Simulation summary

Task: estimate the RPBE on rescaled rev-vdW-DF2 geometries result for the Si-terminated NbSi2(10-12) surface with one Si atom at 0.4 Å depth replaced by Ge (remark: the same calculation in rev-vdW-DF2 missed its lab check on pure metals).
Answer: substitution energy (Ge taken from solid Ge, Si returned to solid Si) -0.16 eV and segregation energy (from the like site 4.1 Å deep, negative if this site is favored) -0.62 eV

Q: What does r2SCAN+rVV10 on rescaled rev-vdW-DF2 geometries give for the Si-terminated TaSi2(10-12) surface with one Si atom at 4.2 Å depth replaced by N (N relaxes off the site) (remark: the same calculation in rev-vdW-DF2 missed its lab check on pure metals)?
A: The substitution energy (N taken from gaseous NH3 minus 3/2 H2, Si returned to solid Si) is 3.17 eV.

Task: estimate the RPBE on rescaled rev-vdW-DF2 geometries result for Ru(0001) with one Ru atom 2.1 Å below the surface replaced by Cu (remark: the same calculation in rev-vdW-DF2 missed its lab check on pure metals).
Answer: substitution energy (Cu taken from solid Cu, Ru returned to solid Ru) 0.90 eV and segregation energy (from the like site 4.2 Å deep, negative if this site is favored) 0.12 eV

Task: estimate the r2SCAN+rVV10 on rescaled rev-vdW-DF2 geometries result for P in place of one Mo atom in the top plane of the Mo(100) surface (remark: the same calculation in rev-vdW-DF2 missed its lab check on pure metals; metastable, as the impurity lies lower away from the site).
Answer: substitution energy (P taken from gaseous PH3 minus 3/2 H2, Mo returned to solid Mo) -2.42 eV and segregation energy (from the like site 4.6 Å deep, negative if this site is favored) -2.75 eV

Task: estimate the rev-vdW-DF2 result for In in place of one W atom 3.1 Å below the Si-terminated tetragonal WSi2(112) surface (remark: this method missed its lab check on pure metals; metastable, as a structure with a displaced host atom lies lower).
Answer: substitution energy (In taken from gaseous InH3 minus 3/2 H2, W returned to solid W) 1.36 eV and segregation energy (from the like site 5.1 Å deep, negative if this site is favored) -0.57 eV

Task: estimate the RPBE on rescaled rev-vdW-DF2 geometries result for As in place of one Si atom 5.4 Å below the Si-terminated C49-TiSi2(021) surface (axes a < c < b) (remark: the same calculation in rev-vdW-DF2 missed its lab check on pure metals; the real surface would probably be partly covered by its own adatoms).
Answer: substitution energy (As taken from gaseous AsH3 minus 3/2 H2, Si returned to solid Si) -0.02 eV

Q: What does r2SCAN+rVV10 on rescaled rev-vdW-DF2 geometries give for the Si-terminated CoSi2(111) surface with one Si atom at 4.5 Å depth replaced by Ag (remark: the same calculation in rev-vdW-DF2 missed its lab check on pure metals; the thin clean slab is slightly more stable with its upper planes slid)?
A: The substitution energy (Ag taken from solid Ag, Si returned to solid Si) is 2.55 eV and the segregation energy (from the like site 6.1 Å deep, negative if this site is favored) is 0.01 eV.

Task: estimate the BEEF-vdW on rescaled rev-vdW-DF2 geometries result for the Si-terminated NiSi2(111) surface with one Si atom at 3.0 Å depth replaced by Br (remark: the same calculation in rev-vdW-DF2 missed its lab check on pure metals).
Answer: substitution energy (Br taken from gaseous HBr minus ½ H2, Si returned to solid Si) 3.30 eV and segregation energy (from the like site 4.6 Å deep, negative if this site is favored) -0.11 eV

Task: estimate the rev-vdW-DF2 result for the O_Ru defect 4.3 Å beneath the Al-terminated (100) surface of RuAl (O relaxes off the site) (remark: this method missed its lab check on pure metals).
Answer: substitution energy (O taken from gaseous H2O minus H2, Ru returned to solid Ru) 2.06 eV

Task: estimate the BEEF-vdW on rescaled rev-vdW-DF2 geometries result for Br in place of one Si atom 2.7 Å below the Si-terminated IrSi(011) surface (axes b < a < c) (remark: the same calculation in rev-vdW-DF2 missed its lab check on pure metals; a whole plane shifted sideways, so it may depend on the slab's size).
Answer: substitution energy (Br taken from gaseous HBr minus ½ H2, Si returned to solid Si) 4.71 eV

Q: What does r2SCAN+rVV10 on rescaled rev-vdW-DF2 geometries give for the Hf_Co defect 0.9 Å beneath the Co/Si-terminated (100) surface of CoSi (remark: the same calculation in rev-vdW-DF2 missed its lab check on pure metals; the slab may have a lower magnetic state; the clean slab may be magnetic)?
A: The substitution energy (Hf taken from solid Hf, Co returned to ferromagnetic solid Co) is -0.17 eV.

Q: What does BEEF-vdW on rescaled rev-vdW-DF2 geometries give for Cu_Ni in FM Ni(111) (site depth 2.0 Å) (remark: the same calculation in rev-vdW-DF2 missed its lab check on pure metals)?
A: The substitution energy (Cu taken from solid Cu, Ni returned to ferromagnetic solid Ni) is 0.15 eV and the segregation energy (from the like site 4.0 Å deep, negative if this site is favored) is -0.04 eV.

Task: estimate the BEEF-vdW on rescaled rev-vdW-DF2 geometries result for the Pd_Ni defect 1.7 Å beneath the Ni/Si-terminated (111) surface of NiSi (axes b < a < c) (remark: the same calculation in rev-vdW-DF2 missed its lab check on pure metals).
Answer: substitution energy (Pd taken from solid Pd, Ni returned to ferromagnetic solid Ni) 0.24 eV and segregation energy (from the like site 4.0 Å deep, negative if this site is favored) -0.09 eV

Task: estimate the RPBE on rescaled rev-vdW-DF2 geometries result for P in place of one Cu atom 2.5 Å below the Cu(110) surface (remark: the same calculation in rev-vdW-DF2 missed its lab check on pure metals).
Answer: substitution energy (P taken from gaseous PH3 minus 3/2 H2, Cu returned to solid Cu) 0.40 eV and segregation energy (from the like site 3.7 Å deep, negative if this site is favored) 0.03 eV

Q: What does r2SCAN+rVV10 on rescaled rev-vdW-DF2 geometries give for Cu substituting for one Rh atom 4.5 Å beneath the stepped Rh(211) surface (remark: the same calculation in rev-vdW-DF2 missed its lab check on pure metals; the slab may have a lower magnetic state)?
A: The substitution energy (Cu taken from solid Cu, Rh returned to solid Rh) is 0.40 eV.

Q: What does rev-vdW-DF2 give for Al/Co-terminated CoAl(110) with one Co atom 0.2 Å below the surface replaced by Ru (remark: this method missed its lab check on pure metals; run without spin, though it may be magnetic)?
A: The substitution energy (Ru taken from solid Ru, Co returned to ferromagnetic solid Co) is -0.05 eV and the segregation energy (from the like site 4.1 Å deep, negative if this site is favored) is 0.01 eV.

Q: What does BEEF-vdW on rescaled rev-vdW-DF2 geometries give for Br in place of one Si atom 0.6 Å below the Si-terminated hexagonal MoSi2(10-11) surface (Br relaxes off the site) (remark: the same calculation in rev-vdW-DF2 missed its lab check on pure metals)?
A: The substitution energy (Br taken from gaseous HBr minus ½ H2, Si returned to solid Si) is -0.33 eV and the segregation energy (from the like site 4.5 Å deep, negative if this site is favored) is -4.93 eV.

Task: estimate the r2SCAN+rVV10 on rescaled rev-vdW-DF2 geometries result for substitutional Zn (Si site, 2.6 Å deep) in Si-terminated RhSi(011) (MnP prototype) (axes b < a < c) (remark: the same calculation in rev-vdW-DF2 missed its lab check on pure metals).
Answer: substitution energy (Zn taken from solid Zn, Si returned to solid Si) 1.58 eV and segregation energy (from the like site 4.2 Å deep, negative if this site is favored) 0.03 eV

Q: What does r2SCAN+rVV10 on rescaled rev-vdW-DF2 geometries give for the P_Si defect 5.1 Å beneath the Si/Ti-terminated (0001) surface of Ti5Si3 (remark: the same calculation in rev-vdW-DF2 missed its lab check on pure metals; the slab may have a lower magnetic state)?
A: The substitution energy (P taken from gaseous PH3 minus 3/2 H2, Si returned to solid Si) is -1.23 eV.

Task: estimate the r2SCAN+rVV10 on rescaled rev-vdW-DF2 geometries result for copper replacing one host atom in the outermost plane of the iridium (100) surface (remark: the same calculation in rev-vdW-DF2 missed its lab check on pure metals; the real surface reconstructs, unlike this one).
Answer: substitution energy (Cu taken from solid Cu, Ir returned to solid Ir) -0.18 eV and segregation energy (from the like site 3.8 Å deep, negative if this site is favored) -0.63 eV

Q: What does r2SCAN+rVV10 on rescaled rev-vdW-DF2 geometries give for the Al-terminated Al3Ta(110) surface with one Al atom at 1.1 Å depth replaced by W (remark: the same calculation in rev-vdW-DF2 missed its lab check on pure metals)?
A: The substitution energy (W taken from solid W, Al returned to solid Al) is 1.47 eV and the segregation energy (from the like site 4.0 Å deep, negative if this site is favored) is -0.31 eV.

Task: estimate the RPBE on rescaled rev-vdW-DF2 geometries result for Al/Rh-terminated RhAl(110) with one outermost Al atom replaced by In (remark: the same calculation in rev-vdW-DF2 missed its lab check on pure metals).
Answer: substitution energy (In taken from gaseous InH3 minus 3/2 H2, Al returned to solid Al) -1.35 eV and segregation energy (from the like site 4.3 Å deep, negative if this site is favored) -1.67 eV

Task: estimate the BEEF-vdW on rescaled rev-vdW-DF2 geometries result for one silicon atom incorporated substitutionally on the tantalum sublattice 0.6 Å beneath the epsilon-TaN(10-11) surface terminated by nitrogen (remark: the same calculation in rev-vdW-DF2 missed its lab check on pure metals).
Answer: substitution energy (Si taken from solid Si, Ta returned to solid Ta) 1.20 eV

Task: estimate the rev-vdW-DF2 result for Ag in place of one Cu atom 1.0 Å below the Al-terminated θ-CuAl2(001) surface (remark: this method missed its lab check on pure metals).
Answer: substitution energy (Ag taken from solid Ag, Cu returned to solid Cu) 0.40 eV and segregation energy (from the like site 3.5 Å deep, negative if this site is favored) -0.33 eV